DFT results

When CoCu (P-6m2) (+2% uniaxial strain along [11-20]) is calculated with DFT-PBEsol (remark: doubtful), the axial stress under uniaxial loading (tensile positive) is 3.951 GPa. When W2Rh3Co3 (Amm2) (+1% uniaxial strain along [001]) is calculated with SevenNet-l3i5 (machine-learned potential), the axial stress under uniaxial loading (tensile positive) is 1.725 GPa. When VNb2TaO8 (P2/m) (-2% uniaxial strain along [100]) is calculated with DFT-PBE, the axial stress under uniaxial loading (tensile positive) is -2.537 GPa. When Sn2GeTe3 (P-3m1) (+1% uniaxial strain along [0001]) is calculated with DFT-PBEsol, the axial stress under uniaxial loading (tensile positive) is 0.489 GPa. We ran DFT-PBE on MgCd3O4 (P3m1) (+1% uniaxial strain along [0001]) and found that its axial stress under uniaxial loading (tensile positive) is 0.853 GPa. When NiCuAl2 (Imm2) (+0.5% uniaxial strain along [001]) is calculated with DFT-PBEsol (remark: doubtful), the axial stress under uniaxial loading (tensile positive) is 0.627 GPa. When Nb4C3Si (P63/mmc) (-3% uniaxial strain along [0001], other dimensions held) is calculated with DFT (r2SCAN), the axial stress under uniaxial loading (tensile positive) is -12.44 GPa. We ran PET-MAD-S 1.6+D3(BJ) (machine-learned potential) on LaYAl2O6 (R32) (+3.6% uniaxial strain along [11-20], other dimensions held) and found that its axial stress under uniaxial loading (tensile positive) is 11.69 GPa. We ran DFT-PBE on alpha-Si3N4 (P31c) (+2.4% uniaxial strain along [11-20], other dimensions held) and found that its axial stress under uniaxial loading (tensile positive) is 9.020 GPa. We ran DFT (r2SCAN) on LiLaBi2 (P4/nmm) (+1.5% uniaxial strain along [110]) and found that its axial stress under uniaxial loading (tensile positive) is 1.191 GPa. When Th2Sn3Bi3 (R-3m) (+3% uniaxial strain along [0001]) is calculated with DFT (r2SCAN), the axial stress under uniaxial loading (tensile positive) is 1.820 GPa. When Bi2Se (P-3m1) (+1.2% uniaxial strain along [11-20]) is calculated with PBE+D3, the axial stress under uniaxial loading (tensile positive) is 0.424 GPa. We ran DFT-PBEsol on Cs3CuO (P63/mmc) (+1% uniaxial strain along [1-100]) (remark: doubtful) and found that its axial stress under uniaxial loading (tensile positive) is 0.188 GPa. We ran DFT (r2SCAN) on delta3-MoN (-2% uniaxial strain along [0001]) and found that its axial stress under uniaxial loading (tensile positive) is -11.96 GPa.